Computed values

| Formula | Symmetry | System | Functional | Remark | Result | measured |
|---|---|---|---|---|---|---|
| YAuSe2 | C2/m | - | PET-OMAD-S (machine-learned potential) | - | bulk modulus 48 GPa | - |
| Nb$_2$Ta | C2/m, monoclinic | - | rev-vdW-DF2 | - | energy of formation -0.01 eV per atom | - |
| Sc$_6$WO$_{12}$ | R$\bar{3}$, rhombohedral | strained +1.8% in shear between [1$\bar{1}$00] and [0001] | HSE06 | - | theoretical smallest direct gap 4.918 eV; energy relative to the unstrained cell 1.175 meV/atom; shear stress 1.855 GPa | - |
| Ba$_3$Ca$_4$O$_7$ | Immm, orthorhombic | same cell size and shape as Ba$_3$Sr$_4$O$_7$ | HSE06 | - | theoretical band gap 3.83 eV | - |
| Ru$_2$Al | P$\bar{3}$m1, trigonal | - | SevenNet-l3i5 (machine-learned potential) | not the ground state | volume 13.9 Å³ per atom | - |
| ZnTe | P6422 | - | evGW0@r²SCAN | - | theoretical smallest direct gap 1.477 eV | ZnTe (zincblende, F-43m): band gap 2.28 eV (300 K) |
| In$_3$Ga$_2$P$_2$Sb$_3$ | R3m, rhombohedral | - | HISS | - | volume 28.4 Å³ per atom | - |
| NbAu3 | P4/nmm | - | r²SCAN | without LO-TO splitting | top optical phonon 173 cm⁻¹ | - |
| Na4Be4AsP3 | I4mm | at 6 GPa | SevenNet-l3i5+D3(BJ) (machine-learned potential) | - | volume 14.3 Å³ per atom | - |
| HgZn4S2Te3 | R3m | - | MS0 | doubtful: it includes the strain energy of another functional's geometry | energy of formation -0.45 eV per atom | - |
| Na$_2$Pd$_3$ | C2/m, monoclinic | - | SOGGA | - | density of states within about 0.4 eV of the Fermi level 0.764 states/eV per atom | - |
| NiB4 | R-3m | - | MACE-MPA-0 (machine-learned potential) | - | lowest optical phonon at the zone centre (negative if imaginary) 204.1 cm⁻¹ | - |